Simulation summary

At the DFT (r2SCAN) level, Cu<sub>2</sub>Al<sub>3</sub>GaO<sub>8</sub> (space group R-3m, No. 166) (remark: doubtful: the cells may differ in a second way, such as a distortion that only some of them made, so their differences needn't come from the stated change) shows an excess enthalpy over a mechanical mixture of Fd-3m CuAl<sub>2</sub>O<sub>4</sub> and Fd-3m CuGa<sub>2</sub>O<sub>4</sub> of -4.037 meV atom⁻¹.